First-principles data

HfC in #225, gallium diffusion by exchange with a vacancy, occupying the C lattice site, associated with a missing C atom by DFT-r2SCAN => μ(Ga) in the lowest-energy state 0 Bohr magnetons, relaxation volume Ω_rel of the lowest-energy state 12.7 Å3, minimum Ga-Hf distance in the ground state 2.51 Å
Al in Fm-3m, Ga on Al's site by DFT-r2SCAN => magnetic moment on the Ga atom 0 Bohr magnetons, minimum Ga-Al distance 2.83 Å